First-principles data

1. BiSbTe$_3$ (R3m): optB86b-vdW (remark: doubtful: it includes the strain energy of another functional's geometry) energy of formation -0.17 eV/atom
2. Ge$_5$Si (Imm2): DFT-LDA energy of formation 0.01 eV/atom
3. Co$_3$Al$_8$ (C2/m), (1 0 0) slab, 12.1-Å-thick slab: r²SCAN work function 4.10 eV
4. tetragonal rutile SnO$_2$, (0 0 1) slab, 4.9-Å-thick slab: r²SCAN ionization energy 6.53 eV; vs experimental value: SnO2 (P42/mnm): ionisation energy = 7.9 eV
5. HfSnS$_4$ (P2$_1$), (1 0 0) slab, 18.6-Å-thick slab: RPBE electron affinity 5.66 eV
6. GeBiSbTe4 (R3m, no. 160), 2D slab, 2 monolayers: rev-vdW-DF2 theoretical band gap 0.49 eV; vs experimental value: bulk GeBiSbTe4 (trigonal, R-3m): band gap = 0.2 eV
7. MoGeSi (Pmn2$_1$), (1 0 0) slab, 5.1-Å-thick slab: GGA-PBE density of states within about 0.2 eV of the Fermi level 0.638 states/eV per atom
8. CuZnSe$_2$ (R3m), point defect In$_{\mathrm{Cu}}$, substitution level 1/7: GGA-PBE density of states within about 0.4 eV of the Fermi level 0.432 states/eV per atom
9. BaTlSiH (P3m1), (11$\bar{2}$0) slab, 6.8-Å-thick slab: GGA-PBEsol electron affinity 3.66 eV
10. γ-TiCu (P4/nmm), (1 0 0) slab, 9.4-Å-thick slab: GGA-PBE mean distance to the nearest neighbour 2.581 Å, distance between the film's outermost nuclei 7.742 Å, shortest distance between two atoms 2.548 Å
11. ZrTa$_2$C$_3$ (P$\bar{3}$m1): WC theoretical band gap 0.00 eV
12. In2O3, (0001) film, about 10 Å thick: GGA-PBE lattice constant a 5.564 Å, mean distance to the nearest neighbour 2.097 Å, height between the outermost atoms 7.564 Å